DFT results

| Compound | Symmetry | Method | Compression modulus [GPa] |
|---|---|---|---|
| BaNi2(AsO4)2 | R-3 | r2SCAN+U+rVV10 | 75 |
| GdPaSn2V8O28 | P-1 | r2SCAN meta-GGA | 17 |
| K2Cd3Te4 | C2/c | r2SCAN+rVV10 | 21 |
| Mg2ZnO3 | Immm | r2SCAN+rVV10 | 178 |